Simulation summary

With r2SCAN, we obtain for Y6C2O2N in C2/m, #12 a main component V_zz of the EFG tensor at N of 1.16 ×10²¹ V/m², a (V_xx − V_yy)/V_zz at the N site of 0.78, a N quadrupolar coupling constant C_Q (absolute value) of 0.573 MHz and a N NQR frequency ν_NQR (highest line) of 0.541 MHz.
Calculations on C6H14N2O10 in P-1 with r²SCAN+rVV10 yield a main component V_zz of the EFG tensor at N of -3.35 ×10²¹ V/m², a (V_xx − V_yy)/V_zz at the N site of 0.07, a N quadrupolar coupling constant C_Q (absolute value) of 1.66 MHz and a N NQR frequency ν_NQR (highest line) of 1.27 MHz.
With r2SCAN, we obtain for LaPd5P in P4/mmm, #123 a main component V_zz of the EFG tensor at La of -4.53 ×10²¹ V/m², a (V_xx − V_yy)/V_zz at the La site of 0.00, a La quadrupolar coupling constant C_Q (absolute value) of 22.5 MHz, a La NQR frequency ν_NQR (highest line) of 4.83 MHz, a main component V_zz of the EFG tensor at P of 2.10 ×10²¹ V/m² and a (V_xx − V_yy)/V_zz at the P site of 0.00.
With r2SCAN, we obtain for Nb4GaC2N in P-6m2 a main component V_zz of the EFG tensor at Ga of -14.7 ×10²¹ V/m², a (V_xx − V_yy)/V_zz at the Ga site of 0.00, a Ga quadrupolar coupling constant C_Q (absolute value) of 60.6 MHz, a Ga NQR frequency ν_NQR (highest line) of 30.3 MHz, a main component V_zz of the EFG tensor at C of 0.33 ×10²¹ V/m² and a (V_xx − V_yy)/V_zz at the C site of 0.00.
Calculations on RbPbCuF6 in Imma, #74 with r²SCAN+U yield a main component V_zz of the EFG tensor at Cu of 10.2 ×10²¹ V/m², a (V_xx − V_yy)/V_zz at the Cu site of 0.01, a Cu quadrupolar coupling constant C_Q (absolute value) of 54.1 MHz and a Cu NQR frequency ν_NQR (highest line) of 27.0 MHz.
With r²SCAN+rVV10, we obtain for C12H16O2 in P21/c, #14 a main component V_zz of the EFG tensor at O of -16.6 ×10²¹ V/m², a (V_xx − V_yy)/V_zz at the O site of 0.27, an O quadrupolar coupling constant C_Q (absolute value) of 10.3 MHz and an O NQR frequency ν_NQR (highest line) of 3.05 MHz.
Calculations on Ca6Si5N2 in Pmmn with r2SCAN yield a main component V_zz of the EFG tensor at N of 1.52 ×10²¹ V/m², a (V_xx − V_yy)/V_zz at the N site of 0.88, a N quadrupolar coupling constant C_Q (absolute value) of 0.753 MHz and a N NQR frequency ν_NQR (highest line) of 0.730 MHz.
With r2SCAN, we obtain for LaY4Sc in C2/m a main component V_zz of the EFG tensor at La of -3.34 ×10²¹ V/m², a (V_xx − V_yy)/V_zz at the La site of 0.51, a La quadrupolar coupling constant C_Q (absolute value) of 16.6 MHz, a La NQR frequency ν_NQR (highest line) of 3.47 MHz, a main component V_zz of the EFG tensor at Sc of -1.34 ×10²¹ V/m² and a (V_xx − V_yy)/V_zz at the Sc site of 0.29.